[GGA-PBE] ScAlN2 (scandium aluminum nitride) [P4/mmm, #123], +2% biaxial strain in (001), no Poisson relaxation: E_strain = 11.82 meV per atom, average in-plane stress (tensile positive) = 9.004 GPa
[Tersoff (force field)] Si7C [P3m1, #156], +1.6% axial strain along [11-20] at fixed cross-section: E_strain = 2.264 meV per atom, axial stress under uniaxial loading (tensile positive) = 2.574 GPa
[GFN1-xTB (tight binding)] Bi2Te3 (bismuth telluride) [R-3m, #166], biaxially strained by -1.6% in the (0001) plane: E_strain = 2.120 meV per atom, average in-plane stress (tensile positive) = -0.690 GPa
[GGA-PBE] TiRuIrAl [P4mm], +1% uniaxial strain along [110]: E_strain = 1.272 meV per atom, axial stress under uniaxial loading (tensile positive) = 2.929 GPa
[MACE-MPA-0 (machine-learned potential)] AgGaSeTe [Cc, #9], biaxially strained by +1.2% in the (001) plane: E_strain = 0.957 meV per atom, average in-plane stress (tensile positive) = 0.442 GPa
[GGA-PBEsol] ZrS2 (zirconium sulfide), nanosheet, strained +1% along both in-plane axes: E_strain = 2.046 meV per atom, avg. in-plane σ2D (tension > 0) = 0.899 N/m
[r²SCAN] Ti2TaNbRu4 [P4/mmm], +1% uniaxial strain along [110]: E_strain = 0.984 meV per atom, axial stress under uniaxial loading (tensile positive) = 1.895 GPa
[vdW-DF-cx] SrLaGaO4 (strontium lanthanum gallium oxide) [I4mm, #107], biaxially strained by -1.5% in the (110) plane: E_strain = 5.738 meV per atom, average in-plane stress (tensile positive) = -4.665 GPa
[MACE-MPA-0+D3(BJ) (machine-learned potential)] Al2TaNbO8 [Cm], +1.5% biaxial strain in the (001) plane, other dimensions held: E_strain = 6.665 meV per atom, average in-plane stress (tensile positive) = 5.694 GPa
[MACE-MPA-0+D3(BJ) (machine-learned potential)] Bi2Se2Te, nanosheet, strained +2% along both in-plane axes: E_strain = 5.498 meV per atom, avg. in-plane σ2D (tension > 0) = 1.380 N/m
[PET-MAD-S 1.6 (machine-learned potential)] tetragonal CrB [I41/amd], +4.5% shear strain between [110] and [001]: E_strain = 10.27 meV per atom, tangential stress = 9.017 GPa
[GGA-PBE] AlBNAs [R3m, #160], biaxially strained by -0.75% in the (0001) plane: E_strain = 1.661 meV per atom, average in-plane stress (tensile positive) = -2.903 GPa
[rigid-ion Morse (force field)] SnSiO4 [P2, #3], biaxially strained by -1.6% in the (100) plane: E_strain = 1.197 meV per atom, average in-plane stress (tensile positive) = -0.794 GPa
[CHGNet 0.3.0 (machine-learned potential)] LiNbO2 (lithium niobium oxide) [P63/mmc, #194], -3.6% [0001] uniaxial strain: E_strain = 4.329 meV per atom, axial stress under uniaxial loading (tensile positive) = -4.198 GPa
[GGA-PBEsol] wurtzite GaSb, -0.5% [11-20] uniaxial strain: E_strain = 0.197 meV per atom, axial stress under uniaxial loading (tensile positive) = -0.414 GPa
[LDA] MnFeBr4 (manganese iron bromide), nanosheet, uniaxial strain of +1% in the sheet plane, transverse to the shortest primitive vector (remark: doubtful: it includes the strain energy of another functional's geometry): E_strain = 2.133 meV per atom
[GGA-PBE] Cs6CdZnBr10 (cesium cadmium zinc bromide) [I-42m, #121], biaxially strained by +2% in the (001) plane: E_strain = 0.884 meV per atom, average in-plane stress (tensile positive) = 0.194 GPa
[GGA-PBEsol] greenockite (CdS), +2.4% biaxial strain in (0001), no Poisson relaxation: E_strain = 10.63 meV per atom, average in-plane stress (tensile positive) = 3.023 GPa
[SevenNet-0 (machine-learned potential)] PtSe2, sheet, -2% biaxial strain in its plane: E_strain = 2.913 meV per atom, avg. in-plane σ2D (tension > 0) = -0.580 N/m
[SevenNet-0+D3(BJ) (machine-learned potential)] CdZnO2 (cadmium zinc oxide) [P3m1, #156], +4.5% biaxial strain in (0001), no Poisson relaxation: E_strain = 38.41 meV per atom, average in-plane stress (tensile positive) = 8.709 GPa
[GGA-PBE] SnGe4Si [Imm2, #44], biaxially strained by +1% in the (001) plane (remark: doubtful): E_strain = 1.595 meV per atom
[GGA-PBEsol] WMoO6 (tungsten molybdenum oxide) [P21, #4], -1.5% [010] uniaxial strain: E_strain = 0.833 meV per atom, axial stress under uniaxial loading (tensile positive) = -1.281 GPa
[rev-vdW-DF2] Mo2STe3 [P-3m1, #164], biaxially strained by -1.5% in the (0001) plane: E_strain = 5.941 meV per atom, average in-plane stress (tensile positive) = -2.662 GPa
[EAM (force field)] intermetallic W3Mo5 [Cmm2, #35], +3.6% axial strain along [100] at fixed cross-section: E_strain = 28.24 meV per atom, axial stress under uniaxial loading (tensile positive) = 15.07 GPa
[PET-MAD-S 1.6 (machine-learned potential)] NbWS2Te2, nanosheet, strained -1% along both in-plane axes: E_strain = 2.492 meV per atom, avg. in-plane σ2D (tension > 0) = -1.205 N/m
[GGA-PBEsol] Pb4S2SeTe [Cmmm], -1% uniaxial strain along [010]: E_strain = 1.283 meV per atom, axial stress under uniaxial loading (tensile positive) = -1.440 GPa
[r²SCAN] intermetallic Ru2PtAg [P3m1, #156], biaxially strained by +1.5% in the (0001) plane (remark: doubtful): E_strain = 9.442 meV per atom
[rev-vdW-DF2] H2TeO4 [P212121, #19], -2.25% biaxial strain in (001), no Poisson relaxation: E_strain = 3.345 meV per atom, average in-plane stress (tensile positive) = -1.581 GPa
[PET-OMat-S (machine-learned potential)] PtNiSi2 (platinum nickel silicide) [P4mm, #99], +3% [100] uniaxial strain: E_strain = 1.675 meV per atom, axial stress under uniaxial loading (tensile positive) = 1.383 GPa
[PET-OMat-S+D3(BJ) (machine-learned potential)] Mg8S4Se3Te [P3m1, #156], biaxially strained by +1.5% in the (0001) plane: E_strain = 3.008 meV per atom, average in-plane stress (tensile positive) = 1.257 GPa
[GGA-PBE] ZrRuN2 (zirconium ruthenium nitride) [R-3m, #166], biaxially strained by +1% in the (0001) plane: E_strain = 3.912 meV per atom, average in-plane stress (tensile positive) = 5.991 GPa
[CHGNet 0.3.0 (machine-learned potential)] weberite-type Y3TaO7 [C2221, #20], +1% [010] uniaxial strain: E_strain = 0.766 meV per atom, axial stress under uniaxial loading (tensile positive) = 1.802 GPa